Task: estimate the GGA-PBEsol result for Al2O3 (R-3).
Answer: static dielectric constant κ 9.5
When Al2O3 (phase not stated) is measured, the static permittivity is 9.5 (alumina).

Task: estimate the N12 result for YCuOSe (P4/nmm).
Answer: static dielectric constant κ 19.8

Q: What does GGA-PBEsol give for Sr3Ca3GeO8 (C2/m)?
A: The static dielectric constant κ is 17.2.

Q: What does r²SCAN give for Sr2AlNbO6 (Fm-3m) (+4.5% uniaxial strain along [111], other dimensions held)?
A: The static dielectric constant κ is 36.4.
As measured, unstrained Sr2AlNbO6 (Fm-3m) has a static permittivity of 31 (ceramic, microwave frequency).

Task: estimate the PBEsol+D3(BJ) result for CsRbZnTe (F-43m).
Answer: static dielectric constant κ 14.5

Task: estimate the GGA-PBEsol result for Rb<sub>2</sub>Sc<sub>2</sub>F<sub>4</sub>Br<sub>3</sub>Cl (I4mm) ((001) in-plane biaxial strain of -4.5%).
Answer: static dielectric constant κ 9.1

Task: estimate the r²SCAN result for Co<sub>4</sub>P<sub>4</sub>SeS<sub>3</sub> (R3).
Answer: static dielectric constant κ 21.3

Q: What does r²SCAN give for BaMgOS (P6<sub>3</sub>mc)?
A: The static dielectric constant κ is 9.2.

Task: estimate the r²SCAN result for CsKBr<sub>2</sub> (R-3m) (at 3 GPa).
Answer: static dielectric constant κ 4.3

Q: What does GGA-PBEsol give for BeMg3SeTeS2 (Cm, #8) (+1.6% uniaxial deformation along [010])?
A: The static dielectric constant κ is 7.9.

Task: estimate the r²SCAN+D3(BJ)-ATM result for Ca<sub>2</sub>MgSe<sub>3</sub> (Immm).
Answer: static dielectric constant κ 18.9

Q: What does r²SCAN give for Ba2TiPbO6 (Fm-3m)?
A: The static dielectric constant κ is 43.7.

Task: estimate the r²SCAN result for RbAg<sub>2</sub>YCl<sub>6</sub> (R-3).
Answer: static dielectric constant κ 6.4

Task: estimate the r²SCAN result for LiGaSeS (I2<sub>1</sub>2<sub>1</sub>2<sub>1</sub>) ((001) in-plane biaxial strain of +1.5%).
Answer: static dielectric constant κ 7.8

Q: What does r²SCAN give for FrCsAgInCl<sub>6</sub> (F-43m)?
A: The static dielectric constant κ is 8.4.

Q: What does GGA-PBEsol give for K<sub>2</sub>CaMgF<sub>6</sub> (Fm-3m) (in the Rb<sub>2</sub>CaMgF<sub>6</sub> lattice) (remark: doubtful: two programs disagree under PBEsol)?
A: The static dielectric constant κ is 17.0.